Simulation summary

AlBa$_{11}$Sb$_{3}$As$_{6}$ (Iba2); r2SCAN; modulus of rigidity: 16 GPa; modulus of elasticity: 39 GPa
Zr$_{3}$B$_{4}$N (P-6m2), (0001) facet; r2SCAN; γ$_{surf}$: 2.96 J/m2
Mg$_{7}$Si$_{2}$B$_{10}$ (Pmn2$_{1}$); r2SCAN; minimum plasma frequency over all directions: 1.45 eV; plasma frequency maximized over polarization directions: 5.70 eV; ħω_p,a: 5.70 eV; Drude plasma frequency for E ∥ b: 1.45 eV; plasma energy along the c direction: 3.55 eV; RMS Fermi velocity v$_{F}$,rms: 5.82 10⁵ m/s
LaPd4Ag (Cmmm), (010) surface; r2SCAN; WF: 3.06 eV